formula  space group  case  method  result
monoclinic Ti$_{5}$SnN$_{6}$  C2/m  -  LDA  N(E) within ~0.4 eV of E$_{F}$ 0.454 states/eV per atom
trigonal Sn$_{2}$S$_{3}$Te  P3m1  Sb-on-Te substitution (SbTe), substitution level 1/4  PBE+D3(BJ)  N(E) within ~0.4 eV of E$_{F}$ 0.283 states/eV per atom
trigonal manganese telluride  P$\bar{3}$m1  neutral native Te interstitial (Te$_{i}$), calculated in a cell of 36 atoms  GGA-PBEsol  N(E) within ~0.4 eV of E$_{F}$ 0.573 states/eV per atom; DOS spin polarization near E$_{F}$ -2.96 %; net spin magnetisation per cell 1.214 μ_B; max. atomic spin moment m$_{s}$ 3.768 μ_B
trigonal TaNbN$_{2}$  P$\bar{3}$m1  neutral vacant Ta site (VTa), calculated in a cell of 32 atoms  GGA-PBEsol  N(E) within ~0.4 eV of E$_{F}$ 0.248 states/eV per atom
orthorhombic Co$_{2}$NiRuSi$_{8}$  Fmmm  neutral native Ru interstitial (Ru$_{i}$), calculated in a cell of 24 atoms  GGA-PBEsol  N(E) within ~0.4 eV of E$_{F}$ 0.342 states/eV per atom
orthorhombic Pb$_{2}$GeSi$_{5}$  Cmm2  -  GGA-PBEsol  N(E) within ~0.4 eV of E$_{F}$ 0.096 states/eV per atom
ZrZnP  P31m  -  RPBE  N(E) within ~0.4 eV of E$_{F}$ 0.533 states/eV per atom
TiN  P-6m2  -  MS2  N(E) within ~0.4 eV of E$_{F}$ 0.500 states/eV per atom; DOS spin polarization near E$_{F}$ 27.94 %; max. atomic spin moment m$_{s}$ 0.535 μ_B
InAlAsSb  R3m  neutral Al vacancy, 28-atom cell  GGA-PBE  N(E) within ~0.4 eV of E$_{F}$ 0.403 states/eV per atom
rhombohedral Hf$_{2}$Zr$_{2}$C$_{3}$  R3m  neutral vacant C site (VC) (site 2 of 3), calculated in a cell of 28 atoms  GGA-PBEsol  N(E) within ~0.4 eV of E$_{F}$ 0.441 states/eV per atom
trigonal Sn$_{2}$GeSi  P3m1  -  LDA  N(E) within ~0.4 eV of E$_{F}$ 0.114 states/eV per atom
Ta5AuS  F-43m  -  GGA-PBE  N(E) within ~0.4 eV of E$_{F}$ 0.578 states/eV per atom